(101) surface of α-cristobalite SiO2 with 4.9 Q³ silanols/nm², band of the Si-O stretch of O bonded to Hf and Si (mixed with the motion of the slab's own bonds; one mode per cell) at the reacting site after the step O-H* + Hf(MeCp)2Me(OMe) → O-Hf(MeCp)2(OMe)* + CH4, cell area 1.6 nm²; rev-vdW-DF2 (remark: such values missed their lab check in r2SCAN+rVV10; the product may have lower forms); harmonic wavenumber 998 cm-1
(2×1) reconstruction of clean Si(001), band of the bend of SiH bonded to three Si (2 modes per cell) at the reacting site after the step SiH3CH3(g) → SiH2CH3* + H* (at neighbouring atoms of two dimers in one row (bare Si and bare Ge)), cell area 2.4 nm²; rev-vdW-DF2 (remark: the product may have lower forms); harmonic wavenumber (intensity-weighted mean) 597 cm-1
β-Si3N4(10-10) with 4.5 NH2 and 4.5 NH per nm², band of the wag of NH2 bonded to Si (mixed with the motion of the slab's own bonds; Si-N stretch of NH2 bonded to Si; 6 modes per cell), 1.3 nm² cell; PBEsol (remark: such values missed their lab check in r2SCAN+rVV10; less sure, as it couples to atoms that were held); harmonic wavenumber (intensity-weighted mean) 713 cm-1